Computed values

HSE06 hybrid DFT run on In4Ga3BAl2Sb10 (space group C2, no. 5) (remark: doubtful: it includes the strain energy of another functional's geometry) finished: energy relative to the composition-weighted average of In2Ga2AlSb5 and In2B2AlSb5 in their C2221 forms = 3.392 meV/atom
HSE06@PBE run on CuAu-ordered Al0.5Ga0.5N finished: computed VBM–CBM gap = 3.93 eV
PET-OMAD-S (machine-learned potential) run on Be12Ti (space group C2/m, no. 12), neutral missing beryllium atom (12-fold site), Be-rich environment, 26 atoms per supercell finished: energy of formation = 1.55 eV
MACE-MPA-0 (machine-learned potential) run on NiFe (space group R-3m, no. 166), aluminum incorporated on the nickel sublattice, 1/16 substitution finished: energy of substitution = -0.97 eV
r2SCAN meta-GGA run on Li2TaNbO6 (space group R3, no. 146), neutral lithium-on-tantalum antisite defect, supercell of 40 atoms finished: average outward displacement of the defect's nearest neighbors = 0.082 Å, maximum displacement of a host atom from its unrelaxed position = 0.210 Å
PBE+D3(BJ) run on TiMoS4 (space group Cm, no. 8), two-dimensional structure, 2L finished: workfunction = 6.13 eV
DFT (PBEsol) run on K4MgNi3F12 (space group Im-3m, no. 229) (remark: not the ground state) finished: electron band mass = 1.51 m_e
r²SCAN+rVV10 run on ordered Ga0.6Al0.4N (space group Cm, no. 8) finished: directional harmonic mean hole mass ⟨1/m_h*⟩⁻¹ = 0.514 m_e
DFT (PBEsol) run on Mn2NiAuSb2 (space group R3m, no. 160), neutral gold-on-nickel antisite defect, supercell of 24 atoms finished: average outward displacement of the defect's nearest neighbors = 0.130 Å, maximum displacement of a host atom from its unrelaxed position = 0.157 Å
SCAN run on BaPbZr2O6 (space group Amm2, no. 38), neutral missing oxygen atom (3-fold site), vs. pure elements, 30 atoms/cell (remark: doubtful: it includes the strain energy of another functional's geometry) finished: energy of formation = 5.39 eV
DFT (PBE) run on Mn2Al5(100) surface (space group P4/mbm, no. 127), slab thickness = 4.4 Å finished: average nearest-neighbor distance ⟨d_NN⟩ = 2.550 Å, film thickness measured between the outermost atomic centers = 4.279 Å, shortest nearest-neighbor distance = 2.535 Å
DFT-LDA run on NbRu2Al (space group Fm-3m), (110) surface, 6.4 Å film finished: workfunction = 4.80 eV